compound  system  functional  remark  interatomic distance between the reacting hafnium and nitrogen atoms at the transition state [Å]  interatomic distance between the reacting nitrogen and copper atoms at the transition state [Å]
pristine Cu(111)  reaction HfCp(NMe2)3 → Hf(C5H5)(NMe2)2* + NMe2* (HfCp(NMe2)3 = (cyclopentadienyl)tris(dimethylamido)hafnium) at a full inhibitor layer of (dimethylamino)dimethyl(octyl)silane (bound by SiMe2(nOct)(NMe2) → SiC12H28N* + ½ H2; 1.3 per nm²), 1.48 nm² cell  r2SCAN+rVV10  an unconfirmed saddle  2.77  2.82